DFT results

## α-ThSi2-type lanthanum disilicide (I4₁/amd)
GGA-PBEsol results
logarithmic mean energy of the phonons that couple: 19.6 meV
London penetration depth without defects: 46 nm
coherence length without defects: 260 nm
spread of the superconducting gap over the Fermi surface: 20 %
product of λ and the phonons' mean square energy: 392 meV²

## PaRh₆As₄ (P6̄m2)
GGA-PBEsol results
logarithmic mean energy of the phonons that couple: 10.7 meV
London penetration depth without defects: 138 nm
coherence length without defects: 79 nm
spread of the superconducting gap over the Fermi surface: 39 %
product of λ and the phonons' mean square energy: 119 meV²

## NiAs-type TiAs (P63/mmc)
GGA-PBEsol results
logarithmic mean energy of the phonons that couple: 19.9 meV
product of λ and the phonons' mean square energy: 197 meV²

## SrAlSi (P6̄m2)
GGA-PBEsol results
logarithmic mean energy of the phonons that couple: 12.9 meV
London penetration depth without defects: 65 nm
coherence length without defects: 100 nm
spread of the superconducting gap over the Fermi surface: 55 %
product of λ and the phonons' mean square energy: 221 meV²

## RbCd₂Bi₂ (I4/mmm)
GGA-PBEsol results
logarithmic mean energy of the phonons that couple: 3.6 meV
London penetration depth without defects: 80 nm
coherence length without defects: 325 nm
spread of the superconducting gap over the Fermi surface: 51 %
product of λ and the phonons' mean square energy: 26 meV²

## NdMg (Pm-3m)
GGA-PBEsol results
logarithmic mean energy of the phonons that couple: 10.5 meV
London penetration depth without defects: 67 nm
coherence length without defects: 788 nm
product of λ and the phonons' mean square energy: 91 meV²

## Sr2Ca (P-3m1)
GGA-PBEsol results
logarithmic mean energy of the phonons that couple: 7.3 meV
product of λ and the phonons' mean square energy: 27 meV²

## RuB₃ (P6̄m2)
GGA-PBEsol results
logarithmic mean energy of the phonons that couple: 35.5 meV
London penetration depth without defects: 37 nm
coherence length without defects: 129 nm
spread of the superconducting gap over the Fermi surface: 115 %
product of λ and the phonons' mean square energy: 1580 meV²

## NaPt3B (P6/mmm)
GGA-PBEsol results
logarithmic mean energy of the phonons that couple: 12.5 meV
product of λ and the phonons' mean square energy: 134 meV²

## LiScMgPt (F4̄3m)
GGA-PBEsol results
logarithmic mean energy of the phonons that couple: 15.4 meV
London penetration depth without defects: 66 nm
coherence length without defects: 463 nm
product of λ and the phonons' mean square energy: 245 meV²

## Hf₂TiNbGe₂ (P4₂/mmc)
GGA-PBEsol results
logarithmic mean energy of the phonons that couple: 17.1 meV
London penetration depth without defects: 61 nm
coherence length without defects: 453 nm
spread of the superconducting gap over the Fermi surface: 90 %
product of λ and the phonons' mean square energy: 221 meV²